DFT results

Cd2SeTe in P3m1, (0001) biaxial strain, ε = +0.75% by SevenNet-l3i5 (machine-learned potential) -> strain energy 0.763 meV/atom, ⟨σ_∥⟩ (tension positive) 0.488 GPa
Mo3WS8 in Pmm2, ε_biax = +1.6% in the (010) plane, all other strains zero by CHGNet 0.3.0+D3(BJ) (machine-learned potential) -> strain energy 7.343 meV/atom, ⟨σ_∥⟩ (tension positive) 3.797 GPa